Calculated properties

Within RPBE//r2SCAN+rVV10, the reaction Zr* + 4 F* + 2 SiBr4(g) → ZrF2Br2(g) + 2 SiFBr3(g) at the added Zr atom (originally bonded to 6 F) on β-ZrF4(100) with one added ZrF4 unit (1.54 nm² cell) (remark: r2SCAN+rVV10 missed its lab check on which materials etch) is found to have an overall energy of reaction per atom etched of -0.65 eV.

The reaction Al* + 3 F* + 2 PEt3(g) → AlF3(PEt3)2(g) at the added Al atom (originally bonded to 5 F) on AlF3/α-AlF3(01-12) with one AlF3 unit added (1.92 nm² slab cell) was studied in HSE06-D3(BJ)//r2SCAN+rVV10 (remark: not checked against measurements), where its overall energy of reaction per atom etched equals 0.77 eV.

The reaction Hf* + 4 F* + 2 Hacac(g) → Hf vacancy + HfF2(acac)2(g) + 2 HF(g) at a top Hf atom (originally bonded to 6 F) on amorphous HfOF2 (1.39 nm² cell) was studied in HSE06-D3(BJ)//r2SCAN+rVV10 (remark: r2SCAN+rVV10 missed its lab check on which materials etch; one site of one small amorphous model), where its overall energy of reaction per atom etched equals 1.99 eV.

The reaction Zn* + 2 F* + 2 Al(CH3)3(g) → Zn vacancy + Zn(CH3)2(g) + 2 AlF(CH3)2(g) at a top Zn atom (originally bonded to 5 F) on ZnF2(101) surface (1.32 nm² slab cell) was studied in HSE06-D3(BJ)//r2SCAN+rVV10 (remark: r2SCAN+rVV10 missed its lab check on which materials etch), where its overall energy of reaction per atom etched equals 1.03 eV.

The etch reaction CaO(s) + 2 HCOOH(g) → Ca(HCOO)2(g) + H2O(g) of bulk CaO [Fm-3m] was studied in ωB97M-V//r2SCAN+rVV10 (remark: only r2SCAN+rVV10 has a lab check's verdict), where its overall energy of reaction per atom etched equals 0.59 eV.

The reaction Hf* + 4 F* + 3 Ga(NMe2)3(g) → Hf vacancy + HfF(NMe2)3(g) + 3 GaF(NMe2)2(g) at a top Hf atom (originally bonded to 6 F; already out on the surface, 6.3 Å from its lattice site) on fluorinated (-111)-oriented slab of monoclinic HfO2 with 18.3 × 10¹⁴ fluorine atoms per cm² (1.31 nm² cell of a rebuilt version of the surface) was studied in RPBE//r2SCAN+rVV10 (remark: r2SCAN+rVV10 missed its lab check on which materials etch; the last uptake includes an O atom's return to its site; the surface has many rebuilt forms, and lower ones may exist; the surface is metastable, as it has a lower form), where its overall energy of reaction per atom etched equals 1.93 eV.

Within RPBE//r2SCAN+rVV10, the etch reaction SnF4(s) + 3 HI(g) → SnFI3(g) + 3 HF(g) of SnF4(s) [I4/mmm] (remark: only r2SCAN+rVV10 has a lab check's verdict) is found to have an overall energy of reaction per atom etched of -1.61 eV.

Within rev-vdW-DF2//r2SCAN+rVV10, the etch reaction GaF3(s) + 3 HBr(g) → GaBr3(g) + 3 HF(g) of bulk GaF3 [R-3c] (remark: only r2SCAN+rVV10 has a lab check's verdict) is found to have an overall energy of reaction per atom etched of 0.69 eV.

Within r2SCAN+rVV10, the reaction Pb* + 2 F* + 2 Sn(acac)2(g) → Pb vacancy + Pb(acac)2(g) + 2 SnF(acac)(g) at a top Pb atom (originally bonded to 7 F) on β-PbF2 (111) surface (1.35 nm² slab cell) (remark: this method missed its lab check on which materials etch; may include a rearrangement of the surface; the vacancy's form may be peculiar to r2SCAN+rVV10) is found to have an overall energy of reaction per atom etched of 2.04 eV.

Within rev-vdW-DF2//r2SCAN+rVV10, the etch reaction CuCl(s) + HI(g) → CuI(g) + HCl(g) of CuCl(s) [F-43m] (remark: only r2SCAN+rVV10 has a lab check's verdict) is found to have an overall energy of reaction per atom etched of 1.79 eV.